First-principles data

With HISS, we obtain for HfZrNiS4 (Cm) (+1% (001) biaxial strain) a volume per atom of 19.3 A^3/atom. With DFT (r2SCAN), we obtain for Ge11C (P3m1) a density of states within about 0.4 eV of the Fermi energy of 0.085 states/eV per atom. Calculations on Mg2CdZnS4 (I-42m) with DFT (r2SCAN) yield a D_calc of 3.276 g/cm3, an average distance from each atom to its closest neighbor of 2.396 Å, a unit-cell parameter a of 5.670 Å, a cell length c of 11.18 Å and an average distance between S and its 4 nearest neighbours of 2.446 Å. With DFT (r2SCAN), we obtain for TaPd6Sn (P4/mmm) a formation energy from the elements of -0.49 eV atom⁻¹. With TPSS, we obtain for Co2IrAl3 (P4/mmm) a density of states within about 0.2 eV of the Fermi energy of 0.312 states/eV per atom, a spin polarisation in the vicinity of the Fermi level of 47.36 % and a largest local magnetic moment (spin contribution) of 0.297 μB. With DFT (r2SCAN), we obtain for ZrNb2C2 (R-3m) (constrained to the TaNb2C2 lattice) a density of states within about 0.2 eV of the Fermi energy of 0.241 states/eV per atom, a direction-averaged Drude plasma frequency of 3.695 eV, a Drude plasma frequency for light polarized in the basal plane of 3.852 eV, a Drude plasma energy ħω_p along the c axis of 3.359 eV, a directionally averaged resistivity–mean free path product of 21.41 10⁻¹⁶ Ω m² and a resistivity–mean free path product in the basal plane of 19.92 10⁻¹⁶ Ω m². With SevenNet-0 (machine-learned potential), we obtain for CsInBr3 (Imm2) a VRH shear modulus G of 1.93 GPa, a Hill Young's modulus EH of 5.04 GPa, a Hill-averaged Poisson ratio of 0.305, a longitudinal acoustic velocity (polycrystalline average) of 1.436 km/s, a transverse wave speed cT in a polycrystalline solid of 0.760 km/s and a Debye temperature from elastic constants of 69.38 K. Calculations on Rh3IrAl4 (P4/mmm) with WC yield a computed band-gap energy of 0.00 eV. With hybrid DFT (HSE06), we obtain for CsScS2 (R-3m) a computed Eg (direct) of 3.493 eV. With HSE03, we obtain for LaRhGa6 (P4/mmm) a density of states within about 0.2 eV of the Fermi energy of 0.294 states/eV per atom. Calculations on alpha-VIr with hybrid DFT (HSE06) yield a formation energy from the elements of -0.73 eV atom⁻¹. With TASK, we obtain for MgHgZn2Te4 (P3m1) a conduction-band effective mass of 0.14 m_0.